Y4PdCu2Zn, (11-20) film, about 7 Å thick ({110} on the underlying cubic axes) by MS-PBEl → work function 3.18 eV
rhombohedral NbSc2LiO6 [R3, rhombohedral], neutral scandium vacancy (VSc) (site 2 of 2), 40-atom cell by GGA-PBEsol → calculated width of the largest electronic gap close to E_F 3.224 eV, calculated gap between the highest occupied and lowest unoccupied levels 0.243 eV